compound & symmetry & system & functional & remark & result \\
\hline
rhombohedral TlBO3 & R-3c & - & DFT (PBEsol) & - & cell volume per atom 11.5 Å3/atom \\
trigonal Ni2AuCuSn4 & P-3m1 & - & HSE03 & - & DOS within ~0.4 eV of EF 0.347 states/eV per atom \\
tetragonal double perovskite Cs2AgAuCl6 & - & - & HSE06 hybrid DFT & - & calculated smallest direct gap 1.854 eV \\
orthorhombic Rb2Mg2BiAs & Imma & - & PET-OMat-S (machine-learned potential) & - & B0 17 GPa \\
orthorhombic Ag2ZnI4 (silver tetraiodozincate) & Pmn2_1 & Bi dopant on a Zn site (Bi_{Zn}), site fraction 1/4 & PBEsol+U & - & cell spin magnetic moment 0.997 Bohr magnetons; maximum spin magnetic moment on a single atom 0.360 Bohr magnetons \\
tetragonal W2RuNi & P4/mmm & Cu dopant on a Ru site (Cu_{Ru}), site fraction 1/8 & DFT (PBEsol) & - & substitution energy 0.85 eV \\
Cd3Hg5Te8 & Cm & Bi substituting for Te (site 6 of 8), 1 in 16 & DFT (PBEsol) & - & substitution energy 1.22 eV \\
trigonal Sc3Rh2(0001) surface & P-3m1 & slab thickness = 16.6 Å & r2SCAN+rVV10 & - & DOS within ~0.2 eV of EF 0.738 states/eV per atom \\
orthorhombic GaAl2PSb2(100) surface & Imm2 & slab thickness = 6.3 Å & vdW-DF2 & doubtful: it includes the strain energy of another functional's geometry & surface energy 0.57 J m-2 \\
cubic V6PtAl & Pm-3 & neutral C in an interstitial position (C_{i}), pure-element reservoirs, 32-atom supercell & SevenNet-l3i5 (machine-learned potential) & - & ΔEf 0.67 eV \\
cubic Ir3InB & Pm-3m & neutral In monovacancy (V_{In}), 40-atom supercell & r2SCAN meta-GGA & - & DOS within ~0.4 eV of EF 0.414 states/eV per atom \\
monoclinic Y2Ag2MgGa2 & C2/m & - & HSE06 hybrid DFT & - & ΔHf -0.44 eV per atom \\
hexagonal palladium monotelluride(10-10) surface & - & slab thickness = 7.2 Å & r2SCAN+rVV10 & - & electron work function 4.90 eV \\
YAgSnPbS4 & P2/m & - & TPSS & - & calculated energy gap 0.65 eV \\
orthorhombic Sr2Au(001) surface & Pnnm & slab thickness = 6.7 Å & BLYP & - & electron work function 2.48 eV \\
CuSbF6 & Fm-3m & Nb substituting for Sb, 1 in 4 & r2SCAN meta-GGA & - & cell spin magnetic moment 0.000 Bohr magnetons; maximum spin magnetic moment on a single atom 0.000 Bohr magnetons \\